Simulation summary

- alpha-NaH2N [Fddd, no. 70], +4.5% uniaxial deformation along [001]: GGA-PBEsol (remark: doubtful) direction-averaged hole mass m_h (harmonic mean) 2.829 m_0
- ZrTiS2Se2, sheet: r2SCAN meta-GGA VBM depth below vacuum 5.89 eV
- ordered MgSn0.5Si0.5N2 [I-4, no. 82]: GGA-PBE formation energy per atom -0.66 eV atom⁻¹
- ordered Hf0.25Zr0.75O2 [C222, no. 21], +1.5% biaxial strain parallel to (001): HSE06 hybrid DFT calculated lowest direct bandgap 5.689 eV